First-principles data

r²SCAN on HSE06 geometries gives aluminum substituting for germanium in α-quartz GeO₂ [P3₁21] (charge +1, spin 1, about C2 symmetry, nucleus: Al with 4 O at 1.68 to 1.84 Å, part of the defect, 1.84 Å from the atom with the most spin) (remark: the isotropic part lacks core polarization) an a_iso(²⁷Al) of -25.1 MHz and a ²⁷Al anisotropic hyperfine constant b (A∥ = a + 2b) of -0.58 MHz.
PBEsol on HSE06 geometries predicts that carbon substituting for aluminum next to silicon substituting for aluminum in alpha-Al₂O₃ [R3̄c] (charge +1, spin 1/2, about C3 symmetry, nucleus: Al with 6 O at 1.84 to 1.97 Å, 2.84 Å from the atom with the most spin, mean of 3 alike) (remark: the isotropic part lacks core polarization) has an a_iso(²⁷Al) of 3.01 MHz and a ²⁷Al anisotropic hyperfine constant b (A∥ = a + 2b) of 0.96 MHz.
DD-PBE0 on HSE06 geometries predicts that Ag on Al's site in wurtzite AlN [P63mc] (charge -1, spin 1/2, about C3v symmetry, nucleus: Al with 4 N at 1.86 to 1.91 Å, 1.86 Å from the atom with the most spin, mean of 3 alike) (remark: the isotropic part lacks core polarization) has an a_iso(²⁷Al) of -14.7 MHz and a ²⁷Al anisotropic hyperfine constant b (A∥ = a + 2b) of 0.46 MHz.
r²SCAN on HSE06 geometries gives aluminum substituting for silicon next to titanium substituting for hafnium in tetragonal HfSiO₄ [I4₁/amd] (charge +2, spin 3/2, about C1 symmetry, nucleus: Al with 4 O at 1.69 to 1.81 Å, part of the defect, 1.81 Å from the atom with the most spin) (remark: the isotropic part lacks core polarization) an a_iso(²⁷Al) of -14.6 MHz and a ²⁷Al anisotropic hyperfine constant b (A∥ = a + 2b) of -0.37 MHz.
HSE predicts that aluminum substituting for zirconium next to tantalum substituting for zirconium in monoclinic ZrO₂ [P2₁/c] (charge +1, spin 1/2, about C1 symmetry, nucleus: Al with 6 O at 1.85 to 2.07 Å, part of the defect, 2.07 Å from the atom with the most spin) (remark: a lower, rearranged state exists; the isotropic part lacks core polarization) has an a_iso(²⁷Al) of -16.7 MHz and a ²⁷Al anisotropic hyperfine constant b (A∥ = a + 2b) of 0.89 MHz.